Computed values

Co8N in Fm-3m, (111) surface, 8.2 Å film by DFT-PBEsol => work function 5.3 eV
Ba₈La (100) surface in I4/mmm, 19.0 Å film by r2SCAN+SOC => work function 2.4 eV
TiMoGe₄ (110) surface in F222, 6.4 Å film by DFT (r2SCAN) => work function 4.5 eV
ZrTa₂N (100) surface in P4/nmm, 9.9 Å film by DFT-PBEsol => work function 3.6 eV
Mg₄RhPd₂Au (112̄0) surface in R3̄m, 11.1 Å film by r2SCAN+SOC => work function 4.2 eV
Pt2Ni3 in I4/mmm, (110) surface, 7.6 Å film by optB88-vdW => work function 5.2 eV
Ta5W3 in P4/mmm, (110) surface, 4.6 Å film by DFT (r2SCAN) => work function 4.7 eV
Ag₅Al, (101̄0)-oriented film, about 9 Å thick ({11-20} on the underlying hexagonal axes) by hybrid DFT (HSE06) => work function 4.2 eV
marcasite-type nickel diselenide (100) surface, 7.3 Å film by DFT (LDA) => work function 4.9 eV
BaSrPdGa (112̄0) surface in R3m, 6.7 Å film by DFT (r2SCAN) => work function 2.6 eV
Ti₂RhS₄ (001) surface in C2/m, 10.4 Å film by DFT (LDA) => work function 5.1 eV
Fe₂PtNi (100) surface in I4/mmm, 3.6 Å film by BEEF-vdW => work function 4.9 eV
IrNiO₄ (110) surface in I4₁md, 8.8 Å film by DFT-PBEsol => work function 6.5 eV
Zr₂Te (100) surface in C2/m, 7.6 Å film by DFT (LDA) => work function 4.3 eV
Au3Sn2 in Fdd2, (100) surface, 8.6 Å film by DFT (r2SCAN) => work function 4.5 eV
TiPd2Sn, (100) film, about 8 Å thick ({110} on the underlying tetragonal axes), with Ni for the outermost Pd by DFT-PBEsol => work function 4.1 eV
Hf3Ge2 in P4/mbm, (101) surface, 9.7 Å film by optB88-vdW => work function 3.9 eV
Nb₃B₄ (100) surface in Immm, 6.3 Å film by DFT (r2SCAN) => work function 4.1 eV; vs experiment: Nb3B4 (Immm): work function 3.89 eV (298 K)
copper chromium disulfide (CuCrS₂) in R3m, (112̄0) facet, 3.5 Å film by WC => work function 4.9 eV
SrCu₄Ga₄ (100) surface in I4/m, 8.3 Å film by hybrid DFT (HSE06) => work function 4.1 eV
Ba₂O (100) surface in P4/nmm, 7.6 Å film by DFT (r2SCAN) => work function 2.1 eV
Ta₂Mo₃ (0001) surface in R3̄m, 18.5 Å film by HSE12s => work function 3.7 eV
RuIr (001) surface in Pmma, 18.8 Å film by hybrid DFT (HSE06) => work function 5.3 eV
Ti₂AlN (101̄0) surface in P6₃/mmc, 7.7 Å film by DFT (LDA) => work function 3.9 eV
BaIn2Ga2 in I4/mmm, (100) surface, 9.5 Å film by DFT (r2SCAN) => work function 3.7 eV
Fe₂Ge, (110)-oriented film, about 11 Å thick, with Co for the outermost Fe by BEEF-vdW => work function 4.8 eV
Ge2SeTe in R3m, sheet, 2 layers by MGGAC (remark: doubtful) => work function 3.5 eV
RuNi₄Ga₅ (110) surface in P4/mmm, 8.3 Å film by DFT (r2SCAN) => work function 4.8 eV
SrCuGe (110) surface in I4₁md, 6.1 Å film by r2SCAN+D3(BJ) => work function 3.4 eV
W₃Te₄, (101̄1)-oriented film, about 14 Å thick by hybrid DFT (HSE06) => work function 4.9 eV
MgRuAs (101̄0) surface in P6̄2m, 5.8 Å film by hybrid DFT (HSE06) => work function 4.1 eV
Sc₂NO (001) surface in C2/c, 11.1 Å film by hybrid DFT (HSE06) => work function 1.6 eV